We ran hybrid DFT (HSE06) on N(O) in rutile germanium(IV) oxide (space group P4_2/mnm, tetragonal) (total magnetic moment 1 μB for q = +2 and 0 μB for q = +1, metastable configuration at q = +2) (remark: one charge is never the lowest (negative U); such barriers missed their lab check, and real ones can be far lower) and found that its classical electron trapping barrier from configuration-coordinate potential energy curves, defect charge +2 before capture is 0.19 eV and its classical activation energy for hole capture at charge +1, from the CC diagram is 0.24 eV. We ran RPBE on Ru at the Σ13 (320)[001] symmetric tilt grain boundary in fcc Cu (one solute atom per 0.69 nm²) (remark: the same calculation in r2SCAN missed its lab check) and found that its E_seg,min (from a bulk Cu substitutional site, negative if bound) is -0.04 eV. When an m-Hf0.5Zr0.5O2 (-111) slab in vacuum (P21/c, 6 cation layers) (Hf/Zr alternating planes, non-passivated, 1 Ca_Hf and 1 V_O in each 44 Å² cell, dopants placed in the second cation layer) is calculated with one-shot HSE06 on r2SCAN+rVV10 orbitals and geometries (remark: not checked against measurements; includes a move of the O vacancy to the surface; the k-mesh can miss a band edge), the ionization energy of the surface near the dopants is 6.84 eV, the far-side ionization potential (IP) is 7.58 eV, the electron affinity (E_vac − E_C), near-dopant face is 1.84 eV, the E_EA at the face opposite the dopant side is 2.58 eV and the calculated band gap (counting any surface states) is 5.0 eV. We ran optB86b-vdW on r2SCAN geometries on Mo on Si's site in Ti3SiC2 (space group P63/mmc) (remark: not checked against measurements) and found that its Mo impurity formation energy, referenced to bulk Mo and bulk Si is 1.83 eV. We ran r2SCAN molecular dynamics on one impact of a neutral 35 eV Ar atom on clean m-HfO2(-111) (incidence along the normal, b = 1.69 Å to O at the top and b = 0.10 Å to Hf at depth 0.9 Å below the top, aimed 0.1 Å from the highest Hf atom, slab at 0 K, depths referenced to the host's highest atom, positive below, negative above) (remark: the total energy wasn't well conserved; one trajectory, not a mean) and found that its increase in potential energy at t = 560.4 fs is 5.82 eV. We ran HSE06//r2SCAN+rVV10 on one chlorine atom adsorbed on a 1T-phase PtSe2 monolayer (remark: the same calculation in r2SCAN+rVV10 missed its lab check on barriers) and found that its activation energy for adatom hopping along the easiest direction is 0.441 eV. When Ag at the Ru(0001)/Si-terminated 3C-SiC(111) coincidence interface (1 solute per 0.76 nm², 4:3 surface unit cell match, twist angle 30°, SiC strain 1.4% and 1.4%) is calculated with RPBE (remark: the same calculation in r2SCAN missed its lab check; an idealized interface, with no sites tried inside the SiC), the effect of solute on work of separation, per solute atom, Rice-Wang (positive = cohesion-enhancing, negative = embrittling), Ru-side fracture surface carrying the solute is -0.76 eV. We ran PBEsol on r2SCAN+rVV10 geometries on a short-circuited capacitor of wurtzite Al0.67Sc0.33N (0001) between a Pt(111) bottom electrode and an Au(111) top electrode (8 cation planes thick, ordered alloy with zigzag chains of the rarer cation, fcc Pt and fcc Au strained to fit the film, abrupt single-domain model, polarized away from the top interface) (remark: the same calculation in HSE06 missed its lab check) and found that its Schottky barrier for electrons Φ_Bn (P away from the contact) is 1.94 eV, its electron Schottky barrier height with polarization pointing toward the interface is 1.78 eV, its Φ_p (P pointing away from the interface) is 0.82 eV and its hole barrier Φ_h at the interface with positive bound polarization charge is 0.98 eV. We ran r2SCAN molecular dynamics on the recoil ejection of MoO from the surface of monolayer MoS2 with O substituting for S at 0.7 per nm² (MoO incl. shared ligands, outward surface-normal kick, 5 Mo-S, 2 O-Mo surface bonds, Mo 1.63 Å below the top atom, 1.40 nm² cell, 0 K) (remark: not checked against measurements) and found that its estimated kinetic energy of outward center-of-mass motion of escaped MoO for a recoil of 19.47 eV is 0.34 eV, its estimated kinetic energy of outward center-of-mass motion of escaped MoO for a recoil of 20.54 eV is 0.01 eV and its estimated kinetic energy of outward center-of-mass motion of escaped MoOS2 for a recoil of 21.67 eV is 1.17 eV. When the Si(B)-Mg(B) complex in hexagonal boron nitride (at the measured lattice, charge +1, spin 1/2, about C1 symmetry, nucleus: N with 3 B at 1.43 to 1.45 Å, 2.39 Å from the atom with the most spin) is calculated with PBEsol on HSE06 geometries, the ¹⁴N Fermi contact hyperfine constant is 6.96 MHz, the ¹⁴N anisotropic hyperfine constant b (A∥ = a + 2b) is 2.71 MHz, the ¹⁴N quadrupole coupling constant e²qQ/h is 0.33 MHz and the spin density integrated over the atom's Voronoi cell is 0.045 electrons. When an O vacancy near the amorphous SiO2/β-Ga2O3(010) interface (0.4 Å deep in the a-SiO2 layer measured from interface 1, bonded to 2 Ga and 1 Si) is calculated with hybrid DFT (HSE06) (remark: one site in one model; a metastable level; not converged with the cell's size; this method missed its lab check; includes rebonding), the vertical level above valence band of β-Ga2O3 (charge +1 to +2) is 1.38 eV, the E_rel (q: +1 → +2, after the vertical transition) is 2.37 eV and the mass-weighted distortion ΔQ (+2/+1) is 6.4 amu^½ Å. We ran DFT (r2SCAN) on Nb(Ru) in RuTi (space group Pm-3m, cubic) (remark: not checked against measurements) and found that its Nb impurity formation energy, referenced to bulk Nb and bulk Ru is 1.94 eV.